Crystal	Symmetry	System	Functional	Remark	Maximum zone-center phonon frequency (no LO-TO splitting) [cm⁻¹]
chi-WCo$_3$	-	uniaxial strain ε = -3% along [0001]	DFT (r2SCAN)	without LO-TO splitting	326
ordered Cd$_{0.25}$Hg$_{0.5}$Zn$_{0.25}$Te	P$\bar{4}$m2	ε$_{biax}$ = +1% in the (110) plane	DFT (r2SCAN)	without LO-TO splitting	171
trigonal GST-147	-	-	DFT (LDA)	without LO-TO splitting	172
Cs$_2$LiBiCl$_6$	Fm$\bar{3}$m	-	hybrid DFT (HSE06)	without LO-TO splitting	269
Ni3In2Se2	R-3m	-	SevenNet-0 (machine-learned potential)	without LO-TO splitting	324
C49 TiSi2	Cmcm	-	PET-OMat-S (machine-learned potential)	without LO-TO splitting	447
BeCdGe2P4	I-4	-	DFT (r2SCAN)	without LO-TO splitting	520
BaZn$_2$GaSi	I4mm	-	hybrid DFT (HSE06)	without LO-TO splitting	276
Be$_2$Cd$_3$S$_3$Te$_2$	R3m	-	DFT (r2SCAN)	without LO-TO splitting	583
SbN9	R-3	at 2 GPa	r2SCAN+D3(BJ)	without LO-TO splitting	2224
ordered In$_{0.25}$Ga$_{0.75}$P$_{0.5}$Sb$_{0.5}$	Pm	uniaxial strain ε = -4.5% along [100]	SevenNet-l3i5 (machine-learned potential)	without LO-TO splitting	324
CrB-type tantalum monoboride	-	-	DFT-PBEsol	without LO-TO splitting	613